First-principles data

* reaction Ni(cyclo[C(CHCH3)CHCHCHCH])(EtCp)* → Ni(EtCp)* + cyclo[C(CHCH3)CHCHCHCH]* on Al-terminated Ni2Al3(10-11): rev-vdW-DF2 (remark: this method puts whole depositions too far uphill) reaction energy with each species adsorbed separately -0.95 eV
* clean rutile TiO2(110) surface, etch step *TiCl + HCl(g) → *TiCl-Cl + H (on 1 O) (HCl splitting its H-Cl bond; once the site has reacted with 1 HCl), 1.15 nm² cell: r2SCAN+rVV10 (remark: not checked against measurements; other bonds change too; sensitive to the slab's thickness) reaction energy relative to the separated reactants -1.30 eV
* bond-switch-generated a-SiO2 of normal density, reaction Si-O + HCl → Si-Cl + H-O of one molecule with one Si-O bond, at one 1.62 Å bond picked for a low transition state, with the attacked Si bonded to 4 O, and the leaving O to 2 Si at an angle of 122° to the bond: r2SCAN on r2SCAN+rVV10 geometries (remark: the same calculation in r2SCAN+rVV10 missed its lab check on reaction energies; the glass is a bond-switching model; the attacked bond doesn't fully break) ΔEr with respect to the isolated gas molecule and the empty glass host (exothermic if < 0) 0.47 eV
* hydroxylated monoclinic HfO2(-111), with 2.3 terminal OH, 2.3 bridging OH and 2.3 H2O per nm², reaction O-H* + Hf(NEtMe)4 → O-Hf(NEtMe)3* + HNEtMe (first ligand exchange), 1.31 nm² cell: r2SCAN+rVV10 (remark: not checked against measurements) energy of reaction ΔEr at the most favourable site studied (reactants and products both separated) -2.51 eV, reaction energy from isolated reactants to adsorbed products (before desorption) -1.70 eV
* reaction H2O2* → 2 OH* on Ir(111) precovered with 2.5 Me-amd per nm², 1.61 nm² cell, Me-amd: N,N'-dimethylacetamidinate: RPBE//rev-vdW-DF2 (remark: not checked against measurements) reaction energy with each species adsorbed separately -2.00 eV
* cyclo[C(O)CCHCHCHCCHCH]* → CHCHCCHCHCHCCO* on Rh(100): RPBE//rev-vdW-DF2 (remark: not checked against measurements) reaction energy with each species adsorbed separately -1.28 eV
* clean (10-10) facet of GaN, etch step (*N)2(*NH)GaBr → the surface without it + GaBr(g) (GaBr leaving; once the site has reacted with 1 HBr), 0.99 nm² cell: HSE06-D3(BJ)//r2SCAN+rVV10 (remark: not checked against measurements) energy change on reaction to the separated products 7.25 eV, desorption energy E_des of the volatile product 3.60 eV
* the reaction Al(CH2CHCH2)I* → Al(CH2CHCH2)* + I* on Al-terminated NiAl(100): RPBE//rev-vdW-DF2 (remark: this method puts whole depositions too far uphill) reaction energy with each species adsorbed separately -0.24 eV